compound	system	theory	remark	initial-state In 1s core-level binding energy shift relative to the In average in the defect-free film [eV]	initial-state In 1s core-level shift (CLS) from the same atom's binding energy in the pristine structure [eV]
In-Zn-O in the amorphous phase (In:Zn at. ratio 5:1)	In atom (bonded to 5 O; to 6 O without the defect; 2.51 Å from the defect) at an O vacancy holding two H (charge 0; as two H on metals; the missing O was bonded to 2 In and 1 Zn; nearest metals Zn at 2.0 Å, In at 2.2 Å, In at 2.5 Å, Zn at 2.7 Å and In at 3.5 Å)	r²SCAN	not checked against measurements; a learned potential made the glass; includes a lasting rearrangement of the glass; with the core hole its sign may differ	0.21	0.67
In-Ga-O in the amorphous phase (In:Ga at. ratio 3:1)	In atom (bonded to 6 O and 1 H; to 6 O without the defect; 2.43 Å from the defect) at interstitial H (charge -1; as H on metal; nearest metals In at 1.9 Å, In at 1.9 Å, In at 2.4 Å, In at 3.1 Å and In at 3.2 Å)	r²SCAN	not checked against measurements; a learned potential made the glass; usually not the lowest form at this charge; without the cell's charged background, about 0.2 eV higher per unit of positive charge; with the core hole its sign may differ	-0.03	0.10
a-InGaZnO (In:Ga:Zn = 2:1:3)	In atom (neighbours O at 2.13, 2.16, 2.19, 2.25 and 2.27 Å; H at 1.92 Å; nearest metal Zn at 3.20 Å; 1.92 Å from the defect) at an O vacancy holding two H (charge +2; as one H on metal and a hydroxyl; the missing O was bonded to 3 In and 1 Zn; nearest metals In at 2.1 Å, In at 2.1 Å, Zn at 2.5 Å, In at 2.6 Å and Zn at 3.2 Å)	r²SCAN	not checked against measurements; a learned potential made the glass; without the cell's charged background, about 0.2 eV higher per unit of positive charge; with the core hole its sign may differ	0.53	0.75
In-Ga-O in the amorphous phase (In:Ga at. ratio 1:2)	In atom (bonded to 5 O; 3.90 Å from the defect) at an O vacancy (charge 0; the missing O was bonded to 3 Ga; nearest metals Ga at 1.5 Å, In at 2.2 Å, Ga at 2.8 Å, Ga at 2.9 Å and Ga at 3.4 Å)	r²SCAN	not checked against measurements; a learned potential made the glass; with the core hole its sign may differ	0.24	0.02
glassy InGaZnO4	In atom (bonded to 5 O and 1 H; to 6 O without the defect; 2.08 Å from the defect) at an O vacancy with one H 3.5 Å away (charge -1; as H on metal; the missing O was bonded to 3 In and 1 Zn; the metals nearest to the vacant site are Zn at 1.5 Å, Zn at 1.7 Å, Zn at 1.8 Å, Zn at 2.4 Å and Zn at 3.2 Å)	r²SCAN	not checked against measurements; a learned potential made the glass; metals trap two of the electrons, and in HSE06 such forms are almost never as stable as charge +1; includes a lasting rearrangement of the glass; without the cell's charged background, about 0.2 eV higher per unit of positive charge; with the core hole its sign may differ	0.10	0.42
glassy In2O3	In atom (neighbours O at 2.04, 2.09, 2.12 and 2.12 Å; nearest metal In at 3.10 Å; 3.42 Å from the defect) at interstitial H (charge +1; as a hydroxyl; nearest metals In at 2.6 Å, In at 2.6 Å, In at 2.6 Å, In at 2.7 Å and In at 2.8 Å)	r²SCAN	not checked against measurements; a learned potential made the glass; without the cell's charged background, about 0.2 eV higher per unit of positive charge; with the core hole its sign may differ	0.46	0.55
a-InGaZnO (In:Ga:Zn = 10:1:1)	In atom (neighbours O at 2.16, 2.19, 2.19 and 2.20 Å; H at 1.82 Å; nearest metal Ga at 3.37 Å; 1.82 Å from the defect) at interstitial H (charge -1; as H on metal; nearest metals In at 1.8 Å, Zn at 2.2 Å, In at 2.8 Å, In at 3.2 Å and In at 3.2 Å)	r²SCAN	not checked against measurements; a learned potential made the glass; usually not the lowest form at this charge; includes a lasting rearrangement of the glass; without the cell's charged background, about 0.2 eV higher per unit of positive charge; with the core hole its sign may differ	0.28	-0.15
a-InGaZnO (In:Ga:Zn = 2:1:2)	In atom (bonded to 5 O; 4.00 Å from the defect) at an O vacancy (charge +2; the missing O was bonded to 1 In, 1 Ga and 2 Zn; nearest metals Ga at 2.1 Å, Zn at 2.4 Å, In at 2.6 Å, Zn at 2.8 Å and In at 3.1 Å)	r²SCAN	not checked against measurements; a learned potential made the glass; includes a lasting rearrangement of the glass; without the cell's charged background, about 0.2 eV higher per unit of positive charge; with the core hole its sign may differ	0.06	0.02